Simulation summary

Q: What does r2SCAN meta-GGA give for silver substituting for zirconium in m-zirconia (total spin moment of 0 μB in the -1 charge state and 1 μB in the -2 charge state) (remark: such energies were too low in their lab check)?
A: The vertical emission energy for radiative capture of an electron by the defect in charge state -1 is 1.55 eV and the vertical optical ionization energy, electron to the conduction band, initial charge state -2 is 3.57 eV.

Task: estimate the DD-r2SCAN result for a pair made of carbon substituting for oxygen and an oxygen-site vacancy in α-alumina (total spin moment of 1 μB in the +3 charge state and 0 μB in the +2 charge state) (remark: it has rearranged away from the named sites; one charge is never the lowest (negative U); such values missed their lab check).
Answer: vertical emission energy for radiative capture of an electron by the defect in charge state +3 5.11 eV, vertical optical ionization energy, electron to the conduction band, initial charge state +2 8.47 eV, vertical optical emission energy, defect to valence band, charge +2 before capture 1.68 eV and E_abs for hole photoemission to the valence band from q = +3 (vertical) 5.04 eV

Q: What does DD-r2SCAN give for a pair made of silicon substituting for gallium and hydrogen at an interstitial site in alpha-gallium nitride (total spin moment of 1 μB in the +1 charge state and 0 μB in the 0 charge state) (remark: one charge is never the lowest (negative U); the pair isn't bound at some charges; such values missed their lab check)?
A: The vertical emission energy for radiative capture of an electron by the defect in charge state +1 is 0.79 eV, the vertical optical ionization energy, electron to the conduction band, initial charge state 0 is 3.28 eV, the vertical optical emission energy, defect to valence band, charge 0 before capture is 0.41 eV and the E_abs for hole photoemission to the valence band from q = +1 (vertical) is 2.90 eV.

Task: estimate the DD-r2SCAN result for a pair made of carbon substituting for oxygen and lanthanum substituting for hafnium in monoclinic hafnium oxide in P2₁/c (O site surrounded by 3 Hf atoms averaging 2.08 Å away, m_tot(q = +2) = 1 μB, m_tot(q = +1) = 2 μB, q = +2 not in its ground-state configuration) (remark: it has rearranged away from the named sites; one charge is never the lowest (negative U); such values missed their lab check).
Answer: vertical emission energy for radiative capture of an electron by the defect in charge state +2 2.34 eV and vertical optical ionization energy, electron to the conduction band, initial charge state +1 5.30 eV

Task: estimate the DD-r2SCAN result for Si on Hf's site in HfZrO4 in Pc (net spin 1 μB at charge -1 and 0 μB at charge -2) (remark: a lower electronic state was found; the host also self-traps holes; such values missed their lab check).
Answer: vertical optical emission energy, defect to valence band, charge -2 before capture 4.13 eV

Q: What does DD-r2SCAN give for molybdenum substituting for aluminum in wurtzite aluminum nitride in P6₃mc (total spin moment of 4 μB in the -1 charge state and 5 μB in the -2 charge state) (remark: such values missed their lab check)?
A: The vertical emission energy for radiative capture of an electron by the defect in charge state -1 is 0.11 eV, the vertical optical ionization energy, electron to the conduction band, initial charge state -2 is 2.05 eV, the vertical optical emission energy, defect to valence band, charge -2 before capture is 4.60 eV and the E_abs for hole photoemission to the valence band from q = -1 (vertical) is 6.54 eV.

Task: estimate the HISS result for cobalt substituting for titanium in anatase titanium dioxide in I4₁/amd (overall spin moment 1 μB when the defect charge is 0, 2 μB when it is -1, metastable arrangement when it is -1) (remark: the same atoms are lower as another defect; a lower electronic state was found; such values missed their lab check).
Answer: vertical emission energy for radiative capture of an electron by the defect in charge state 0 1.77 eV and vertical optical ionization energy, electron to the conduction band, initial charge state -1 4.00 eV

Task: estimate the HISS result for a pair made of scandium substituting for silicon and a carbon-site vacancy in 4H-silicon carbide in P6₃mc (hexagonal C site plus cubic (k) Si site, M(q = -1) = 0 μ_B, M(q = -2) = 1 μ_B) (remark: the spin is unsure; a lower electronic state was found; such values missed their lab check).
Answer: vertical emission energy for radiative capture of an electron by the defect in charge state -1 0.14 eV, vertical optical ionization energy, electron to the conduction band, initial charge state -2 1.22 eV, vertical optical emission energy, defect to valence band, charge -2 before capture 2.46 eV and E_abs for hole photoemission to the valence band from q = -1 (vertical) 3.54 eV

Q: What does HSE06 hybrid DFT give for Se on Si's site next to Te on Si's site in diamond cubic Si in Fd-3m (net spin 1 μB at charge +1 and 0 μB at charge 0) (remark: depends on the cell's size; such energies were too low in their lab check)?
A: The vertical emission energy for radiative capture of an electron by the defect in charge state +1 is 0.08 eV, the vertical optical ionization energy, electron to the conduction band, initial charge state 0 is 0.11 eV, the vertical optical emission energy, defect to valence band, charge 0 before capture is 1.03 eV and the E_abs for hole photoemission to the valence band from q = +1 (vertical) is 1.06 eV.

Task: estimate the DD-r2SCAN result for vanadium (V, which isn't a vacancy) on Sn's site in rutile SnO2 in P42/mnm (net spin 0 μB at charge +1 and 1 μB at charge 0) (remark: such values missed their lab check).
Answer: vertical emission energy for radiative capture of an electron by the defect in charge state +1 1.36 eV, vertical optical ionization energy, electron to the conduction band, initial charge state 0 3.51 eV, vertical optical emission energy, defect to valence band, charge 0 before capture 0.48 eV and E_abs for hole photoemission to the valence band from q = +1 (vertical) 2.63 eV

Task: estimate the HISS result for tin substituting for yttrium in C-type yttrium oxide (6-coordinate Y site, mean Y–O bond length 2.28 Å, spin-only moments 1 μB (charge 0) and 0 μB (charge -1)) (remark: one charge is never the lowest (negative U); such values missed their lab check).
Answer: vertical emission energy for radiative capture of an electron by the defect in charge state 0 0.73 eV and vertical optical ionization energy, electron to the conduction band, initial charge state -1 3.77 eV

Task: estimate the HISS result for interstitial B in α-quartz SiO2 in P3221 (net spin 1 μB at charge +2 and 0 μB at charge +1, in a metastable form at charge +2) (remark: one charge is never the lowest (negative U); such values missed their lab check).
Answer: vertical emission energy for radiative capture of an electron by the defect in charge state +2 4.59 eV and E_abs for hole photoemission to the valence band from q = +2 (vertical) 4.39 eV

Task: estimate the HSE06 hybrid DFT result for vanadium substituting for lanthanum in hexagonal lanthanum oxide (total spin moment of 1 μB in the +3 charge state and 0 μB in the +2 charge state) (remark: such energies were too low in their lab check).
Answer: vertical emission energy for radiative capture of an electron by the defect in charge state +3 3.58 eV

Q: What does DD-r2SCAN give for a pair made of carbon substituting for silicon and a nitrogen-site vacancy in β-silicon nitride (N site surrounded by 3 Si atoms averaging 1.74 Å away, m_tot(q = -1) = 0 μB, m_tot(q = -2) = 1 μB, q = -1 not in its ground-state configuration) (remark: such values missed their lab check)?
A: The vertical emission energy for radiative capture of an electron by the defect in charge state -1 is 1.74 eV, the vertical optical ionization energy, electron to the conduction band, initial charge state -2 is 3.61 eV, the vertical optical emission energy, defect to valence band, charge -2 before capture is 3.34 eV and the E_abs for hole photoemission to the valence band from q = -1 (vertical) is 5.21 eV.

Task: estimate the r2SCAN meta-GGA result for aluminum substituting for germanium in alpha-quartz germanium dioxide in P3₁21 (overall spin moment 2 μB when the defect charge is +1, 1 μB when it is 0, metastable arrangement when it is 0) (remark: one charge would lose its carrier to a band; such energies were too low in their lab check).
Answer: vertical emission energy for radiative capture of an electron by the defect in charge state +1 3.86 eV and E_abs for hole photoemission to the valence band from q = +1 (vertical) 0.36 eV

Task: estimate the HSE06 hybrid DFT result for a pair made of nitrogen substituting for oxygen and an oxygen-site vacancy in bixbyite indium oxide in Ia-3 (overall spin moment 1 μB when the defect charge is +2, 0 μB when it is +1, metastable arrangement when it is +1) (remark: one charge is never the lowest (negative U); such energies were too low in their lab check).
Answer: vertical emission energy for radiative capture of an electron by the defect in charge state +2 0.36 eV and vertical optical ionization energy, electron to the conduction band, initial charge state +1 2.35 eV

Task: estimate the HSE06 hybrid DFT result for selenium substituting for oxygen in wurtzite zinc oxide in P6₃mc (total spin moment of 1 μB in the +1 charge state and 0 μB in the 0 charge state) (remark: such energies were too low in their lab check).
Answer: vertical emission energy for radiative capture of an electron by the defect in charge state +1 1.62 eV and E_abs for hole photoemission to the valence band from q = +1 (vertical) 0.92 eV

Q: What does HSE06 hybrid DFT give for carbon substituting for oxygen in magnesium oxide (MgO) in Fm-3m (total spin moment of 0 μB in the +4 charge state and 1 μB in the +3 charge state) (remark: it has rearranged away from the named sites; one charge is never the lowest (negative U); an unsure charge correction; such energies were too low in their lab check)?
A: The vertical emission energy for radiative capture of an electron by the defect in charge state +4 is 1.60 eV and the E_abs for hole photoemission to the valence band from q = +4 (vertical) is 4.94 eV.

Q: What does HSE06 hybrid DFT give for an arsenic-vacancy complex in diamond-cubic germanium (total spin moment of 0 μB in the -1 charge state and 1 μB in the -2 charge state) (remark: the spin is unsure; depends on the cell's size; such energies were too low in their lab check)?
A: The vertical emission energy for radiative capture of an electron by the defect in charge state -1 is 0.31 eV, the vertical optical ionization energy, electron to the conduction band, initial charge state -2 is 0.44 eV, the vertical optical emission energy, defect to valence band, charge -2 before capture is 0.35 eV and the E_abs for hole photoemission to the valence band from q = -1 (vertical) is 0.48 eV.

Task: estimate the DD-r2SCAN result for lead substituting for cadmium in sphalerite-type cadmium telluride (total spin moment of 1 μB in the +1 charge state and 0 μB in the 0 charge state) (remark: such values missed their lab check).
Answer: vertical emission energy for radiative capture of an electron by the defect in charge state +1 1.01 eV, vertical optical ionization energy, electron to the conduction band, initial charge state 0 1.45 eV, vertical optical emission energy, defect to valence band, charge 0 before capture 0.35 eV and E_abs for hole photoemission to the valence band from q = +1 (vertical) 0.79 eV

Q: What does HISS give for technetium substituting for indium in zinc blende indium phosphide in F-43m (total spin moment of 2 μB in the +2 charge state and 1 μB in the +1 charge state) (remark: such values missed their lab check)?
A: The vertical emission energy for radiative capture of an electron by the defect in charge state +2 is 1.54 eV and the E_abs for hole photoemission to the valence band from q = +2 (vertical) is 0.19 eV.

Task: estimate the HISS result for hydrogen at an interstitial site in cuprite cuprous oxide (overall spin moment 0 μB when the defect charge is +1, 1 μB when it is 0, metastable arrangement when it is +1) (remark: such values missed their lab check).
Answer: vertical emission energy for radiative capture of an electron by the defect in charge state +1 2.17 eV, vertical optical ionization energy, electron to the conduction band, initial charge state 0 2.47 eV, vertical optical emission energy, defect to valence band, charge 0 before capture 0.38 eV and E_abs for hole photoemission to the valence band from q = +1 (vertical) 0.69 eV

Task: estimate the HISS result for hydrogen at an interstitial site in cubic boron arsenide in F-43m (overall spin moment 1 μB when the defect charge is 0, 0 μB when it is -1, metastable arrangement when it is 0) (remark: such values missed their lab check).
Answer: vertical emission energy for radiative capture of an electron by the defect in charge state 0 0.82 eV, vertical optical ionization energy, electron to the conduction band, initial charge state -1 1.57 eV, vertical optical emission energy, defect to valence band, charge -1 before capture 0.58 eV and E_abs for hole photoemission to the valence band from q = 0 (vertical) 1.33 eV

Task: estimate the HSE06 hybrid DFT result for bismuth substituting for gallium in monoclinic gallium oxide (6-coordinate Ga site, mean Ga–O bond length 2.00 Å, spin-only moments 0 μB (charge +2) and 1 μB (charge +1)) (remark: such energies were too low in their lab check).
Answer: vertical emission energy for radiative capture of an electron by the defect in charge state +2 0.95 eV and vertical optical ionization energy, electron to the conduction band, initial charge state +1 3.37 eV